single As vacancy near where HfO₂ meets the In-terminated (001) face of InAs, 5.0 Å into the InAs from interface 1, the upper cation-terminated (001) face of InAs against HfO2, at a site bonded to 4 In; HSE (remark: one site in one model; one charge is only metastable; this method missed its lab check; includes rebonding); vertical level above valence band of InAs (charge +2 to +3) -0.48 eV; relaxation energy after the vertical transition (charge +2 to +3) 0.82 eV; mass-weighted displacement ΔQ between the charge states (+3/+2) 10.2 amu^½ Å